crystal & space group & case & theory & surface energy γ̄ (mean of top and bottom surfaces) [J/m^2] & mean tensile surface stress τ (in-plane average) [N/m] \\
\hline
tetragonal Y$_5$MgZn$_4$ (0 0 1) & No. 123 & Mg termination above Y and, on the other side, Y termination above Zn & r²SCAN & 0.96 & 1.3 \\